monoclinic CoFe₂Pd₃ [P2/m]; HSE06; magnetic moment 1.68 μB/atom